Computed values

B4PAs2Sb (R3m) (+1% biaxial strain parallel to (11-20), zero out-of-plane strain) was studied in HLE17, where its theoretical energy band gap equals 1.13 eV.
V3Cr2W7 (Immm) was studied in HSE12s, where its theoretical energy band gap equals 0.00 eV.
Within HSE06, Ba2AlGa3Se8 (Pm) is found to have a theoretical energy band gap of 3.08 eV.
BeSiBiSb (Cc) was studied in SCAN+rVV10, where its theoretical energy band gap equals 0.42 eV.
Within HSE06, LaAu2Cd2 (Fmmm) is found to have a theoretical energy band gap of 0.00 eV.
AuInGa2 (P4/mmm) was studied in vdW-DF2 (remark: doubtful: it relaxed to a cell whose proportions differ from the given one's by over 8%), where its theoretical energy band gap equals 0.00 eV.
Ca2PtSe (R-3m) was studied in GW (G0W0@r2SCAN), where its theoretical energy band gap equals 1.58 eV.
Within HSE06, HfTa2W3C6 (P4/mmm) is found to have a theoretical energy band gap of 0.00 eV.